According to PBEsol, a (11-20) film of TiCoAl2 (about 8 Å thick (on the ordered crystal's own axes)) has a work function of 3.81 eV.